DFT results

LDA on r²SCAN+rVV10 geometries gives a free-standing (110) film of 8 cation layers cut from tetragonal (P42/nmc) ZrO2 (indexed on a 3.6 × 3.6 × 5.2 Å cell, bare) (remark: not checked against measurements) a relative energy of the parent bulk polymorph, referenced to bulk monoclinic P21/c of 54.7 meV per cation.

PBEsol on r²SCAN+rVV10 geometries gives a freestanding (100)-oriented tetragonal HfO2 (P42/nmc) thin film with a thickness of 8 cation layers (Miller indices refer to a 3.6 × 3.6 × 5.2 Å cell, 1 O per 37 Å² cell on each surface replaced by 2 Cl each) (remark: not checked against measurements) a relative energy of the parent bulk polymorph, referenced to bulk monoclinic P21/c of 134.8 meV per cation.

HSE06 on r²SCAN+rVV10 geometries gives a Pca2_1 Hf0.5Zr0.5O2 (001) slab in vacuum (6 cation layers) (alternating hafnium and zirconium planes, polar direction c, 1 by 2 cell of area 53 Å² in which the positive face gains 3 F⁻ and the negative face has 3 O replaced by F) (remark: not checked against measurements) a relative energy of the parent bulk polymorph, referenced to bulk monoclinic P21/c of 67.1 meV per cation.